First-principles data

We ran DFT (r2SCAN) on Te-substituted GaAs (F-43m, 3.7% Te occupancy on the As site, 8.1×10²⁰ cm⁻³) (neutral dopants in a periodic supercell, undoped r2SCAN lattice parameters, without SOC) (remark: not checked against measurements) and found that its band velocity relative to the undoped band's (corrected for the array's band folding, at the Fermi surface) is 1, its spectral weight kept by the unfolded band (at the Fermi surface) is 98 %, its share of the band on Te (at the Fermi surface) is 2.7 % and its share of the band on the replaced atom before doping (at the Fermi surface) is 1.4 %.

When R3m-structured InGaZnO4 with 4.9×10²⁰ Sn atoms per cubic centimeter in place of 4% of its Ga atoms (crystalline, separate Ga and Zn layers, periodic dopants (q = 0), undoped r2SCAN cell, w/o SOC) is calculated with DFT (r2SCAN) (remark: not checked against measurements), the band velocity relative to the undoped band's (corrected for the array's band folding, at the Fermi surface) is 1, the spectral weight kept by the unfolded band (at the Fermi surface) is 95 %, the share of the band on Sn (at the Fermi surface) is 3.1 % and the share of the band on the replaced atom before doping (at the Fermi surface) is 0.6 %.